Simulation summary

wurtzite-derived Zn3MoN4 / HSE06 with spin-orbit coupling where it matters, at 300 K / valence-band DOS effective mass m_d* from HSE06: 1.35 m₀
MgAuInSe3 in Cm / HSE06 with spin-orbit coupling where it matters, at 300 K / valence-band DOS effective mass m_d* from HSE06: 1.97 m₀
Ga2SeS in P-3m1 / HSE06 with spin-orbit coupling where it matters, at 300 K / valence-band DOS effective mass m_d* from HSE06: 0.91 m₀
gallium nitride / HSE06 hybrid DFT / valence-band DOS effective mass m_d* from HSE06: 2.36 m₀ / N_v*K* for holes (HSE06): 2.1 / minimum effective mass of holes over all directions at the HSE06 level: 1.42 m₀ / maximum effective mass of holes over all directions with the HSE06 hybrid functional: 1.52 m₀ / minimum same-k energy spacing between the topmost valence band and the next near the valence band maximum in HSE06: 0.00 eV / assured valence-band Fermi surface complexity factor N_v*K* from HSE06: 2.1
HfPtSn in F-43m / HSE06 hybrid DFT / valence-band DOS effective mass m_d* from HSE06: 1.33 m₀ / N_v*K* for holes (HSE06): 2.5 / minimum effective mass of holes over all directions at the HSE06 level: 0.72 m₀ / maximum effective mass of holes over all directions with the HSE06 hybrid functional: 0.72 m₀ / minimum same-k energy spacing between the topmost valence band and the next near the valence band maximum in HSE06: 0.00 eV / assured valence-band Fermi surface complexity factor N_v*K* from HSE06: 2.5
zincblende zinc sulfide / HSE06 with spin-orbit coupling where it matters, at 300 K / valence-band DOS effective mass m_d* from HSE06: 1.49 m₀
RbZn4P3 in P4/mmm / HSE06 with spin-orbit coupling where it matters, at 300 K / valence-band DOS effective mass m_d* from HSE06: 1.64 m₀
Bi2In2Se5 in R3m, carriers: holes / HSE06 with spin-orbit coupling where it matters, at 300 K / valence-band DOS effective mass m_d* from HSE06: 0.21 m₀
Ga3PSe3 in R3m / HSE06 with spin-orbit coupling where it matters, at 300 K / valence-band DOS effective mass m_d* from HSE06: 0.85 m₀ / HSE06 electron DOS mass: 0.28 m₀